Formula; System; Functional; Remark; Equilibrium trap charge state with EF at Ev of Si [e]; Stable defect charge at the n-type limit of the Si gap (EF = E_CBM) [e]
N on Si's site near the interface of SiO2 on Si(001) (model 3); 3.9 Å into the Si from interface 1; r2SCAN; "one site in one model; shallow levels aren't counted"; 0.00; -1
single Si vacancy in the near-interface region of Si2N2O on (001)-oriented Si; 5.0 Å into the Si from interface 2, at a site bonded to 4 Si; r2SCAN; "one site in one model; shallow levels aren't counted; a nearby site is lower; a lower state of another sort isn't counted"; 0.00; -1
near-interface O vacancy with incorporated N in the Si4O5N2/Si(001) stack; 0.3 Å into the amorphous Si4O5N2 from interface 1; HISS; "one site in one model; shallow levels aren't counted"; 1; -1
interstitial O near the interface of HfSiO4 on Si(001); 0.8 Å into the amorphous HfSiO4 from interface 2, the lower (001) face of Si against HfSiO4, bonded to 2 Hf at charge 0, bonded to 1 Hf + 1 Si at charge -2; r2SCAN; "one site in one model; shallow levels aren't counted; includes a wider rearrangement of the stack; the defect moves or rebonds away from this site; its depth differs with its charge"; 0.00; -2